Computed values

Compound & Space group & System & Functional & Remark & Substitution energy E$_{sub}$ [eV] \\
\hline
Pb2Ti3O8 & P-1 & Ga substituting for Pb, 1 in 4 & PBEsol & - & 0.32 \\
rhombohedral CoPdNi$_{2}$Te$_{6}$ (cobalt palladium nickel telluride) & R3, rhombohedral & copper dopant on a nickel site (next to 1 Pd and 6 Te), 1 in 6 & PBEsol & - & 0.55 \\
Sr2Cu4ZnSi3 & C222 & Ga substituting for Si (4-fold site), 1 in 9 & PET-OMat-S (machine-learned potential) & - & 0.01 \\
L12 FePt3 & Pm-3m & Si substituting for Fe, 1 in 8 & LDA & not the ground state & -0.78 \\
ferroelectric lithium niobate & - & palladium dopant on a lithium site, 1 in 14 & WC & doubtful: it includes the strain energy of another functional's geometry & 5.29 \\
GeSi2C3 & Cm & Sb substituting for Si (3-fold site), 1 in 12 & r²SCAN+SOC & - & 3.60 \\
orthorhombic Ta$_{5}$Si$_{3}$ (pentatantalum trisilicide) & Fmmm, orthorhombic & lead dopant on a tantalum site (11-fold site), 1 in 20 & HSE06 & - & 4.96 \\
tetragonal ordered Cd$_{0.5}$Hg$_{0.5}$Se$_{0.5}$Te$_{0.5}$ & P-4m2, tetragonal & arsenic dopant on a tellurium site (next to 4 Hg), 1 in 8 & PBEsol & - & 0.91 \\